1T-vanadium diselenide [P3̄m1, No. 164]
functional: PBEsol+DMFT
largest lasting moment of a d shell in the paramagnet: 0.613 μB
largest instantaneous moment of a d shell: 1.927 μB

ordered CoNiGe₀.₅Si₁.₅ [Pm, No. 6]
functional: HSE06 hybrid DFT
density of states within about 0.4 eV of the Fermi level: 0.196 states/eV per atom

IrRh₅V₂ [Amm2, No. 38]
functional: DFT (PBEsol)
transverse speed of sound in a polycrystal: 3.564 km/s
elastic Debye temperature: 498.8 K

La2Ir2Cu [C2/m]
functional: HISS
density of states within about 0.4 eV of the Fermi level: 0.428 states/eV per atom